First-principles data

Calculations on a sheet of Sc2BiSbTe6 in Pm (2 layers) with r2SCAN+rVV10 (remark: doubtful: the gap is so narrow that the bands may be crossed or inverted) yield a calculated band gap of 0.14 eV.

Calculations on the (100) face of tetragonal Pd5Cu2Sb in I4/mmm (d_slab = 8.1 Å) with DFT-r2SCAN yield a calculated band gap of 0.00 eV.